We ran ωB97M-V//ωB97X-D3(BJ) on the unimolecular decomposition of the free BHCl2 cation to H + BCl2⁺ (remark: not checked against measurements) and found that its dissociation energy at 0 K is 0.41 eV.

We ran PBEsol on Na in an interstitial position (Na_i) in carbon (space group #227) (charge +1) (remark: from a small supercell, whose images affect the defect strongly) and found that its distance from Na to C (the 4 nearest C) is 1.72 Å, its stretching force constant between Na and C (the 4 nearest C) is 27.9 eV/Å², its distance from Na to C (the 5th to 10th nearest C) is 1.90 Å and its stretching force constant between Na and C (the 5th to 10th nearest C) is 15.0 eV/Å².

We ran LDA on wurtzite-structure AlN containing 8.33 at.% zinc and 8.33 at.% titanium relative to total cations ((0001) film at +2% biaxial strain, one quasi-random Al40Zn4Ti4N48 cell) (remark: not checked against measurements) and found that its lattice constant a is 3.182 Å and its lattice constant c is 4.870 Å.

When a Br-on-O substitution (Br_O) in monoclinic hafnium oxide (space group #14) (on the O site with 3 Hf neighbours at a mean 2.08 Å, net spin 1 μB at charge +2 and 0 μB at charge +1) is calculated with HISS (remark: it has rearranged away from the named sites; one charge is never the lowest (negative U)), the mass-weighted displacement ΔQ between the charge states (+2/+1) is 4.37 amu^½ Å and the largest displacement of an atom between the charge states (+2/+1) is 0.32 Å.

We ran HSE06-D3(BJ)//r2SCAN+rVV10 on the ligand transfer F* + SiCl4 → Cl* + SiFCl3, which hands Cl to a top Al atom (originally bonded to 6 F) on sixfold-coordinated site on the α-AlF3 (01-12) surface (1.92 nm² cell) (remark: r2SCAN+rVV10 missed its lab check on barriers; a higher saddle may lie on the way; the barrier may be largely the molecule's release from another site; the saddle may be that of another motion) and found that its activation barrier (from the adsorbed state) is 0.89 eV, its transition-state energy (relative to the separated reactants) is 0.25 eV, its reverse barrier (from the adsorbed products) is 1.43 eV and its overall barrier (largest rise from any state to a later one, desorption included) is 1.00 eV.

We ran scalar-relativistic MP2 on the isolated neutral Ni–W diatomic system (lowest electronic state found, head-on collision, by centre-of-mass energy) (remark: not checked against measurements; less sure, as one determinant describes the pair poorly) and found that its distance of closest approach (at 300 eV) is 0.849 Å.

We ran r2SCAN + a Boltzmann size-effect model on B2 nickel monoaluminide ((110) top surface, current along [001], single crystal with fully diffuse surfaces) (remark: not checked against measurements; its bulk resistivity comes from a calculation that missed its lab check) and found that its thin-film resistivity at 295 K (5 nm thick) is 11.8 μΩ cm, its thin-film resistivity at 295 K (10 nm thick) is 9.08 μΩ cm and its thin-film resistivity at 295 K (20 nm thick) is 7.41 μΩ cm.

When the reaction CF3OCH3(g) + e⁻ → CH3OCF2⁺(g) + F⁻(g) + e⁻ (parent molecule: methyl trifluoromethyl ether) is calculated with PBE0-D3(BJ)//ωB97X-D3(BJ) (remark: not checked against measurements), the thermochemical threshold energy at 0 K is 9.34 eV.

When gaseous TaCl2I (name: dichloroiodotantalum) is calculated with B2GP-PLYP-D3(BJ)//ωB97X-D3(BJ) (remark: not checked against measurements; a ground state's spin is unsure; probably a little low, as the bonds to iodine come out too short), the vertical electron affinity is 1.26 eV.

When a wurtzite AlN(0001) film sandwiched between Ta-terminated TaC(111) electrodes under short-circuit conditions (8 cation planes thick, rock-salt TaC strained to fit the film, abrupt single-domain model) is calculated with PBEsol on r2SCAN+rVV10 geometries (remark: not checked against measurements), the out-of-plane electric field in the film (negative if it opposes the polarization) is -4.5 MV/cm.

We ran r2SCAN + Boltzmann transport on Si-terminated fluorite-type CoSi2(111) with one N adatom per surface cell (cut with its top layer 0.77 Å above the next (Co) layer, 147 Å² surface cell) (remark: this method missed its lab check on pure metals) and found that its diffuseness 1 - p of electron scattering (share of drift momentum lost, 0 if specular) is 0.736, its added resistivity times thickness per surface of a thick film is 13.90 μΩ cm nm, its diffuse-scattering cross-section per defect is 62.0 Å² and its rise in resistivity times thickness over the clean surface's, scaled to one defect per nm² is 11.71 μΩ cm nm.

When a Si atom (in Cl3Si; bonded to 3 Cl, and to O of the surface) of reacted SiCl4 (split into Cl3Si (on Ir and O) and Cl (on Ir)) on Ir(111) with a quarter monolayer of O adsorbed at fcc hollows in a (2×2) pattern (coverage 0.98 per nm²) is calculated with r2SCAN ΔSCF on r2SCAN+rVV10 geometries (remark: not checked against measurements; other products may be lower), the core-level Si 2p3/2 binding-energy shift (relative to Si bonded to 4 Cl in gaseous SiCl4, after adding the adsorbate-free surface's work function) is -2.34 eV, the initial-state part of the Si 2p3/2 shift (relative to Si bonded to 4 Cl in gaseous SiCl4, after adding the adsorbate-free surface's work function) is -0.40 eV and the final-state (screening) part of the Si 2p3/2 shift (relative to Si bonded to 4 Cl in gaseous SiCl4, after adding the adsorbate-free surface's work function) is -1.94 eV.

We ran rev-vdW-DF2//r2SCAN+rVV10 on the reaction RuO4 → RuO3* + O* on molybdenum (110) surface with an ordered (2×1) oxygen adlayer in three-fold hollows at half-monolayer coverage (1.12 nm² cell) (remark: r2SCAN+rVV10 missed its lab check on barriers; a higher saddle may lie on the way; other bonds change too) and found that its transition-state energy (relative to the separated reactants) is -5.95 eV.

We ran PBE0-D3(BJ)/SMD//B3LYP-D4 on the aqueous reaction HOOCCOOH + In(OH)2(OGa(OH)2(H2O))(H2O) → In(OH)2(OC(O)(C(O)(OH)))(H2O) + Ga(OH)3(H2O) (undissociated molecules at 1 mol/L in pure water, no explicit solvent) (remark: checked against only a few measurements) and found that its Gibbs energy of reaction at 25 °C is -7.3 kJ/mol.

When gaseous Ru(acac)(CO)⁻ (triplet, anion of: (acetylacetonato)(carbonyl)ruthenium) is calculated with ωB97X-D3(BJ) (remark: a ground state's spin is unsure), the Hirshfeld charge on the Ru atom is 0.01 e, the Hirshfeld charge on the acetylacetonato ligand is -0.55 e, the Hirshfeld charge on the carbonyl ligand is -0.46 e, the Hirshfeld spin population on the Ru atom is 1.91, the Hirshfeld spin population on the acetylacetonato ligand is 0.10 and the Hirshfeld spin population on the carbonyl ligand is -0.02.

We ran rev-vdW-DF2 on SiCl4 on unpassivated, bare Ni(111) (coverage 1.20 per nm², reacted: split into SiCl2 (on Ni) and 2 × Cl (on Ni), 2 Si-Cl bonds opened) (remark: the same calculation in r2SCAN+rVV10 missed its lab check; other products may be lower) and found that its reactive adsorption energy from the gas (negative if exothermic) is -2.53 eV.

When the reaction GeCl2(g) + Cl* → GeCl3* (insertion in a surface bond) at a surface Si atom on Cl-covered Si(001)-2×1 (2.36 nm² cell) is calculated with r2SCAN+rVV10, the length of the new Ge-Si bond in the product is 2.40 Å and the length of the new Ge-Cl bond in the product is 2.17 Å.

We ran r2SCAN+rVV10 on a shorted FeCAP made of (001)-oriented Pca21 Hf0.5Zr0.5O2 and W(110) electrodes (8 cation planes thick, ordered alloy, bcc W strained to fit the film, abrupt single-domain model, polarization counted from cubic fluorite, with 1/2 O removed and 1/2 N added for each outermost cation at its top interface) (remark: not checked against measurements; such voltages were far off in lab checks, mostly with the wrong sign) and found that its built-in voltage (top electron barrier minus bottom, at zero displacement field) is -0.26 V.

We ran r2SCAN on r2SCAN+rVV10 geometries on the adsorbed product of the step O-AlMe(OiPr)* + H → O-AlMe(OCMe2)* + H2 (earlier: AlMe2(OiPr) monomer binds at O-H and loses Me as CH4) on low-cristobalite SiO2 (101) facet terminated by single silanols at 4.9/nm² (coverage 0.61 per nm²) (remark: the product may have lower forms) and found that its shift of the vacuum level by the adsorbate (relative to the adsorbate-free surface) is -0.08 eV.

We ran HSE06 on Ti on Hf's site in HfZrO4 (space group Pc) (polar orthorhombic phase, Hf and Zr in alternate (001) planes, charge -1, spin 1/2, about C1 symmetry, nucleus: Hf with 7 O at 2.04 to 2.30 Å, 3.75 Å from the atom with the most spin) and found that its net spin on the atom (in its Voronoi cell) is 0.002 electrons and its net d spin on the atom (in its PAW sphere) is 0.001 electrons.

We ran r2SCAN on an O atom (bonded to 2 In, 1 Ga and 1 Zn; 3.31 Å from the defect) at interstitial H (charge -1; as a hydroxyl; nearest metals Ga at 2.4 Å, Ga at 2.4 Å, In at 2.6 Å, In at 2.6 Å and Ga at 3.0 Å) in a-In–Ga–Zn–O with cation ratio In:Ga:Zn = 1:3:2 (remark: such values missed their lab check; a learned potential made the glass; it may ionize in a larger cell; metals trap two of the electrons, and in HSE06 such forms are almost never as stable as charge +1) and found that its quadrupole coupling C_Q of ¹⁷O is 4.02 MHz and its field-gradient asymmetry η is 0.12.

When O interstitial migration in rhodium aluminide (space group #221) (under 1 bar each of H2O and H2, as if the solution stayed dilute and no compound formed) is calculated with r2SCAN + harmonic transition-state theory (remark: not checked against measurements), the log10 of the permeability in atoms/(m s) (100 °C) is -19.6, the log10 of the permeability in atoms/(m s) (400 °C) is -1.6 and the log10 of the permeability in atoms/(m s) (800 °C) is 6.8.

When a Ga atom (bonded to 4 O; 3.48 Å from the defect) at an O vacancy holding one H (charge -1; as H on metal; the missing O was bonded to 3 Ga; nearest metals Ga at 1.9 Å, Ga at 2.4 Å, Ga at 2.5 Å, Ga at 2.7 Å and Zn at 3.4 Å) in amorphous InGaZnO4 generated with a cooling rate of 3 K/ps is calculated with LAK on r2SCAN geometries (remark: such values missed their lab check; a learned potential made the glass; it may ionize in a larger cell; metals trap two of the electrons, and in HSE06 such forms are almost never as stable as charge +1), the quadrupole coupling C_Q of ⁷¹Ga is 20.8 MHz.

When an In atom (neighbours O at 2.05, 2.10, 2.11, 2.11 and 2.22 Å; nearest metal In at 3.16 Å; 4.99 Å from the defect) at an O vacancy (charge +1; the missing O was bonded to 2 In and 2 Ga; nearest metals Ga at 1.8 Å, Ga at 2.2 Å, In at 2.5 Å, In at 2.6 Å and In at 3.6 Å) in indium gallium oxide (amorphous, 3 In per 1 Ga) is calculated with r2SCAN (remark: not checked against measurements; a learned potential made the glass; it may ionize in a larger cell; this method's Ga and In couplings were 30 to 70% too small in two measured radicals; the isotropic part lacks core polarization; this form is never the stable one in HSE06), the isotropic ¹¹⁵In hyperfine coupling is 215 MHz, the principal ¹¹⁵In hyperfine value (smallest in size) is 212 MHz, the principal ¹¹⁵In hyperfine value (middle in size) is 212 MHz and the principal ¹¹⁵In hyperfine value (largest in size) is 222 MHz.